According to ωB97M-V//ωB97X-D3(BJ), gas-phase fragmentation of the AuCl$_{3}$⁻ anion to Cl⁻ and neutral AuCl$_{2}$ (remark: not checked against measurements) has an energy of dissociation at 0 K of 2.32 eV.

According to ωB97M-V//ωB97X-D3(BJ), the gas-phase dissociation IrO2Br⁺ → IrO2 + Br⁺ (remark: not checked against measurements) has an energy of dissociation at 0 K of 4.23 eV.

At the ωB97M-V//ωB97X-D3(BJ) level, gas-phase decomposition of the SnCl$_{3}$(OCH$_{2}$CF$_{3}$)⁻ anion to OCH$_{2}$CF$_{3}$⁻ and neutral SnCl$_{3}$ (remark: not checked against measurements) shows an energy of dissociation at 0 K of 3.21 eV.

According to ωB97M-V//ωB97X-D3(BJ), the gas-phase dissociation WOCl4(NCMe)⁻ (in loosely held pieces) → WOCl3(NCMe) + Cl⁻ (NCMe: acetonitrile) (remark: not checked against measurements) has an energy of dissociation at 0 K of 2.38 eV.

According to ωB97M-V//ωB97X-D3(BJ), the gas-phase dissociation Ir(CO)2(NO)⁻ → Ir(CO)2⁻ + NO (remark: not checked against measurements) has an energy of dissociation at 0 K of 2.20 eV.

According to ωB97M-V//ωB97X-D3(BJ), the gas-phase dissociation ZnMe(OEt)⁺ → Zn(OEt)⁺ + CH3 (remark: not checked against measurements) has an energy of dissociation at 0 K of 2.53 eV.

According to ωB97M-V//ωB97X-D3(BJ), the gas-phase dissociation Hf(OMe)4⁻ → Hf(OMe)3 + OCH3⁻ (remark: not checked against measurements; the ion is at best metastable) has an energy of dissociation at 0 K of 2.85 eV.

At the ωB97M-V//ωB97X-D3(BJ) level, gas-phase fragmentation of the NiCl$_{2}$(NH$_{3}$)⁻ anion to NiCl(NH$_{3}$)⁻ and atomic chlorine (remark: not checked against measurements; a ground state's spin is unsure; spin-contaminated) shows an energy of dissociation at 0 K of 4.99 eV.

According to ωB97M-V//ωB97X-D3(BJ), the gas-phase dissociation SeBr(NH2)⁻ (in loosely held pieces) → SeBr + NH2⁻ (remark: not checked against measurements) has an energy of dissociation at 0 K of 3.71 eV.

At the ωB97M-V//ωB97X-D3(BJ) level, the fragmentation of gaseous MoSCl$_{2}$⁺ to MoCl$_{2}$⁺ and a neutral S atom (remark: not checked against measurements) shows an energy of dissociation at 0 K of 4.27 eV.

According to ωB97M-V//ωB97X-D3(BJ), the gas-phase unimolecular decomposition of the TiCl(NH$_{2}$) cation to the TiCl cation and neutral NH$_{2}$ (remark: not checked against measurements) has an energy of dissociation at 0 K of 3.76 eV.

At the ωB97M-V//ωB97X-D3(BJ) level, the gas-phase dissociation CI3⁺ → CI2⁺ + I (remark: not checked against measurements) shows an energy of dissociation at 0 K of 2.53 eV.

At the ωB97M-V//ωB97X-D3(BJ) level, Br⁺ formation from MgBr⁺ by Mg loss in the gas phase (remark: not checked against measurements) shows an energy of dissociation at 0 K of 6.57 eV.

According to ωB97M-V//ωB97X-D3(BJ), the gas-phase dissociation Ga(CH2tBu)Cl2⁺ → GaCl2 + CH2tBu⁺ (rearranged) (remark: not checked against measurements) has an energy of dissociation at 0 K of 0.05 eV.

According to ωB97M-V//ωB97X-D3(BJ), gas-phase fragmentation of the MoOS⁻ anion to MoS⁻ and atomic oxygen (remark: not checked against measurements) has an energy of dissociation at 0 K of 7.04 eV.

According to ωB97M-V//ωB97X-D3(BJ), the gas-phase dissociation MoH2F⁺ (rearranged) → MoH2 + F⁺ (remark: not checked against measurements) has an energy of dissociation at 0 K of 14.53 eV.

At the ωB97M-V//ωB97X-D3(BJ) level, the gas-phase dissociation AlEtCl2⁻ → AlCl2 + C2H5⁻ (remark: not checked against measurements) shows an energy of dissociation at 0 K of 4.38 eV.

At the ωB97M-V//ωB97X-D3(BJ) level, gas-phase decomposition of the Mo(CF$_{3}$)Cl$_{5}$⁻ anion to CF$_{3}$⁻ and neutral MoCl$_{5}$ (remark: not checked against measurements; far from the other functionals) shows an energy of dissociation at 0 K of 3.25 eV.

At the ωB97M-V//ωB97X-D3(BJ) level, the gas-phase dissociation ZnMe(GeH3)⁻ → ZnMe + GeH3⁻ (remark: not checked against measurements) shows an energy of dissociation at 0 K of 1.29 eV.

According to ωB97M-V//ωB97X-D3(BJ), PH$_{3}$ neutral loss (TiCl$_{4}$(PH$_{3}$)⁻ → TiCl$_{4}$⁻, gas phase) (remark: not checked against measurements; far from the other functionals) has an energy of dissociation at 0 K of 0.07 eV.

According to ωB97M-V//ωB97X-D3(BJ), gas-phase fragmentation of the TaOI⁻ anion to TaO⁻ and atomic iodine (remark: not checked against measurements) has an energy of dissociation at 0 K of 3.95 eV.

At the ωB97M-V//ωB97X-D3(BJ) level, the gas-phase dissociation Y(EtCp)3⁺ → Y(EtCp)2 + EtCp⁺ (remark: not checked against measurements; a ground state's spin is unsure) shows an energy of dissociation at 0 K of 5.24 eV.

According to ωB97M-V//ωB97X-D3(BJ), the gas-phase dissociation WCl(OH)⁺ → W(OH) + Cl⁺ (remark: not checked against measurements; a ground state's spin is unsure) has an energy of dissociation at 0 K of 10.18 eV.

According to ωB97M-V//ωB97X-D3(BJ), the gas-phase dissociation VMe2⁺ (rearranged) → VMe⁺ + CH3 (remark: not checked against measurements; a structure keeps a stray imaginary mode) has an energy of dissociation at 0 K of 2.68 eV.

According to ωB97M-V//ωB97X-D3(BJ), the fragmentation pathway [Ir(O)H$_{2}$]⁺ → Ir(O)H + [H]⁺ (gas phase) (remark: not checked against measurements) has an energy of dissociation at 0 K of 7.24 eV.

At the ωB97M-V//ωB97X-D3(BJ) level, PF$_{3}$ neutral loss (Rh(PF$_{3}$)$_{3}$⁻ → Rh(PF$_{3}$)$_{2}$⁻, gas phase) (remark: not checked against measurements) shows an energy of dissociation at 0 K of 2.00 eV.

At the ωB97M-V//ωB97X-D3(BJ) level, the gas-phase dissociation HfCl4(py)⁺ → HfCl4 + pyridine⁺ (py: pyridine) (remark: not checked against measurements) shows an energy of dissociation at 0 K of 0.61 eV.

According to ωB97M-V//ωB97X-D3(BJ), gas-phase decomposition of the GaH$_{2}$(NiPr$_{2}$)⁻ anion to NiPr$_{2}$⁻ and neutral GaH$_{2}$ (remark: not checked against measurements; the ion is at best metastable) has an energy of dissociation at 0 K of 2.58 eV.

At the ωB97M-V//ωB97X-D3(BJ) level, the gas-phase dissociation RuCpCl(CO)⁺ → RuCp(CO)⁺ + Cl (remark: not checked against measurements) shows an energy of dissociation at 0 K of 2.58 eV.

According to ωB97M-V//ωB97X-D3(BJ), the gas-phase dissociation ZrCl4(SMe2)⁺ (in loosely held pieces) → ZrCl4⁺ + Me2S (remark: not checked against measurements) has an energy of dissociation at 0 K of 3.09 eV.

According to ωB97M-V//ωB97X-D3(BJ), gas-phase fragmentation of the POCl$_{2}$⁻ anion to PCl$_{2}$⁻ and atomic oxygen (remark: not checked against measurements) has an energy of dissociation at 0 K of 6.88 eV.

At the ωB97M-V//ωB97X-D3(BJ) level, the gas-phase dissociation SnF4(SMe2)⁺ (in loosely held pieces) → SnF4⁺ + Me2S (remark: not checked against measurements) shows an energy of dissociation at 0 K of 5.73 eV.